Computed values

Rb<sub>3</sub>VSe<sub>4</sub> (space group Pnma) was studied in DD-r2SCANH with spin-orbit coupling, where its DD-r²SCANH direct–fundamental gap difference E<sub>g</sub>,dir − E<sub>g</sub> equals 0.00 eV.